Computed values

compound	case	theory	remark	ionization energy [eV]
AgBiP₂Se₆	ultrathin sheet	HSE06@PBE	doubtful	6.2
In2Si2P3Br3	sheet	DFT-PBEsol	doubtful	5.8
ZrNI	sheet	PBEsol+U	-	5.8
SnGeBi4Se8	sheet	r2SCAN+D3(BJ)	doubtful	5.8
S₆Sn₂Zr	ultrathin sheet	MS0	-	7.0
InSe	sheet, +0.8% uniaxial strain along a shortest lattice vector	PBEsol+D3(BJ)	-	6.1
Sb₂Te₃ (antimony tritelluride)	ultrathin sheet	DFT-r2SCAN	-	5.0
CuCl₂ (cupric chloride)	ultrathin sheet, +2.4% in-plane uniaxial strain perpendicular to the shortest lattice vector, other dimensions fixed	DFT-PBEsol	-	6.4
B2NAs	sheet	DFT-r2SCAN	-	5.4
TiS₂ (titanium(IV) sulfide)	ultrathin sheet, under an in-plane biaxial strain of +2%	DFT-PBEsol	-	5.8
ordered SnSe₀.₅Te₀.₅	ultrathin sheet	DFT-r2SCAN	-	4.4
FIPb	ultrathin sheet	r2SCAN-L	-	6.7
InCl₃ (indium(III) chloride)	ultrathin sheet, cell parameters taken from InBr₃	DFT-r2SCAN	-	8.6
TiSn3Se8	sheet, +0.75% uniaxial strain in its plane, at right angles to a shortest lattice vector	DFT-HSE06	-	6.3
SnS₂ (tin(IV) sulfide)	ultrathin sheet	DFT (LDA)	-	6.9
W3MoS7Se	sheet	DFT-PBEsol	doubtful	5.6
Hf3TiS8	sheet, -3% biaxial strain in its plane	HISS	-	7.0
ordered W₀.₅Mo₀.₅O₃	ultrathin sheet, under an in-plane biaxial strain of +0.8%	DFT-HSE06	doubtful	9.3
CdSnSeTe	sheet, +2% biaxial strain in its plane	MS2	doubtful	5.1
InSiTe₃	ultrathin sheet, under an in-plane biaxial strain of +3%	DFT-r2SCAN	-	5.7
CdCl₂ (cadmium(II) chloride)	ultrathin sheet	DFT-r2SCAN	-	8.4
As4S3Te3	sheet, +3% biaxial strain in its plane	DFT (LDA)	doubtful	6.0
InSbSnTe₄	ultrathin sheet	MS2	doubtful	4.7
B₂NP	ultrathin sheet	DFT-r2SCAN	-	5.7